Calculated properties

According to DFT-r2SCAN, the 99Ru nuclear gamma resonance (NGR) spectrum of LaRuRhB₂ in F222 has a ruthenium isomer shift referenced to metallic ruthenium of 0.05 mm/s, an electric quadrupole interaction parameter eQV_zz for ruthenium of 0.92 mm/s, a main component V_zz of the EFG tensor at Ru of 11.9 ×10²¹ V/m² and a (V_xx − V_yy)/V_zz at the Ru site of 0.08.

According to DFT-r2SCAN, Ba₄CaInAl₅ in P6̄m2 has an average interband ε₂ between 800 and 2500 nm of 29.

At the DFT-r2SCAN level, Ta₃C in Pmmn shows a formation energy from the elements of -0.42 eV/atom.

According to DFT-r2SCAN, Mg₂Rh₂Al in P4/mbm has a lightness (L*) of 78, an a* value of -2, a CIELAB b* of 4 and a chroma in the CIE L*a*b* colour space of 5.

According to DFT-r2SCAN, Au₆Sn₂Sb in C2/m has a density of states at the Fermi level with spin-orbit coupling of 0.33 per eV per atom.

According to r2SCAN+U, K₂MnV₂O₇ in P4̄2₁m has a magnetic moment per atom of 0.00 Bohr magnetons per atom.

At the r2SCAN+rVV10 level, LiAgTcBr6 in P-31c shows an electron effective mass m* of 4.20 m_e.

At the DFT-r2SCAN level, SrMg₄Cu₂ in P4₂/mnm shows a Fermi-level DOS projected onto Sr 4d orbitals (per eV per Sr atom) of 0.86 and a Fermi-level DOS projected onto Cu 3d orbitals (per eV per Cu atom) of 0.056.